vdW-DF2 predicts that Fe$_{3}$Ti$_{2}$As$_{2}$ (R3m, rhombohedral) has a C$_{13}$ of 100.3 GPa, a C$_{33}$ of 241.6 GPa, a C$_{44}$ of 72.58 GPa and a Poisson's ratio (Hill) of 0.286. rVV10 predicts that Pb substituting for Ga (next to 1 In and 3 Se) in InGaSe2 (P-6m2) (1 in 12) has a substitution energy E$_{sub}$ of 1.04 eV. r2SCAN gives Y3PdNiCuAl3 (P3) a density of states within about 0.4 eV of the Fermi energy of 0.646 states/eV per atom. HSE06 gives a (10-10) slab of Mn$_{3}$Sc$_{2}$Ge (P6$_{3}$/mmc, hexagonal) (4.2-Å-thick slab) a net spin moment of 1.64 μB/atom. r2SCAN predicts that Al$_{7}$Ni$_{4}$Co$_{3}$ (Pm, monoclinic) has a cell length a of 6.378 Å, a length of lattice vector b of 2.825 Å and a unit cell dimension c of 9.063 Å. r2SCAN predicts that a (0 0 1) slab of PdTa$_{4}$ (Fmmm, orthorhombic) (11.1-Å-thick slab) has a mean nearest-neighbor separation of 2.754 Å, a film thickness measured between the outermost atomic centers of 8.656 Å and a shortest interatomic contact of 2.744 Å. HSEsol predicts that Cu substituting for Ta in double perovskite Sr2AlTaO6 (Fm-3m) (1 in 4) has a calculated maximum bandgap in the neighbourhood of the Fermi energy of 3.913 eV and a calculated energy gap between occupied and unoccupied states of 1.197 eV. SCAN+rVV10 gives a (1 1 0) slab of InPt$_{2}$Sc (P4/mmm, tetragonal) (7.3-Å-thick slab) a density of states within about 0.2 eV of the Fermi energy of 0.327 states/eV per atom. r2SCAN+D3(BJ) predicts that a two-dimensional crystal of GaIn$_{3}$Se$_{3}$S (Pm, monoclinic) (layer count 1) has a directionally averaged hole effective mass (harmonic mean) of 3.741 m_0. PBEsol predicts that a neutral In vacancy (4-fold site) in In2CuAu3Sn3 (P3m1) (36-atom cell) has a density of states within about 0.4 eV of the Fermi energy of 0.368 states/eV per atom. SCAN+rVV10 predicts that PbKF$_{2}$Br (Cmcm, orthorhombic) has an electron effective mass of 0.95 m_0. r2SCAN predicts that a cadmium atom occupying a gold lattice site in AlAuY (Pnma, orthorhombic) (1 out of 8) has a cell length a of 7.215 Å, a length of lattice vector b of 4.485 Å, a unit cell dimension c of 7.784 Å, a mean dopant–neighbour distance over the 4 closest atoms of 2.753 Å and a ΔV/V (per-atom volumes) of 1.200 %. PBEsol predicts that the neutral copper vacancy (next to 4 Cu and 8 Pt) in SnCu$_{3}$Pt$_{4}$ (I4/mmm, tetragonal) (supercell size: 32 atoms) has a density of states within about 0.4 eV of the Fermi energy of 0.424 states/eV per atom. LDA gives the (110) surface of NiAl5 (P4/mmm) (5.9 Å film) (remark: doubtful) a density of states within about 0.2 eV of the Fermi energy of 0.480 states/eV per atom. r2SCAN+D3(BJ) predicts that a two-dimensional crystal of MoV$_{2}$Se$_{6}$ (C2/m, monoclinic) (layer count 1) has a mean nearest-neighbor separation of 2.431 Å, a separation of the outermost nuclei along the surface normal of 3.457 Å, a cell length a of 3.311 Å and a length of lattice vector b of 17.24 Å. r2SCAN+D3(BJ) predicts that a two-dimensional crystal of Hf$_{4}$SSe$_{6}$Te (Cm, monoclinic) (2 ML) has an IP of 5.45 eV. PBEsol+SOC predicts that the (100) surface plane of calcium manganese nickel phosphide (CaMnNiP2) (I-4m2, #119) (3.8 Å slab) has a net spin moment of 0.60 μB/atom. PBEsol predicts that Cu$_{5}$Ag (Amm2, orthorhombic) has a K$_{0}$ of 155 GPa. HSE06 gives the neutral sodium vacancy in a sheet of TaNaOCl$_{4}$ (28 atoms per supercell, pure elements as reference) (remark: doubtful: it includes the strain energy of another functional's geometry) a formation enthalpy of 5.32 eV. AM05 gives a (1 0 0) slab of Ga$_{3}$CrTi$_{4}$ (I4/mmm, tetragonal) (10.7-Å-thick slab) (remark: doubtful: it includes the strain energy of another functional's geometry) a γ$_{surf}$ of 2.00 J/m^2. vdW-DF-cx gives Mn4BrClI10 (Imm2) a net spin moment of 1.00 μB/atom. r2SCAN gives a (0 0 1) slab of Ta$_{2}$TiGe$_{3}$Si$_{3}$ (C2, monoclinic) (6.7-Å-thick slab) a vacuum work function of 4.33 eV. vdW-DF-C09 predicts that Y$_{6}$SbP$_{2}$Se$_{3}$ (P-1, triclinic) has a density of states within about 0.4 eV of the Fermi energy of 0.328 states/eV per atom. r2SCAN gives a gadolinium atom occupying a calcium lattice site in CaF$_{2}$ (Pnma, orthorhombic) (1 out of 8) (remark: doubtful: it includes the strain energy of another functional's geometry) a substitution energy E$_{sub}$ of 2.55 eV.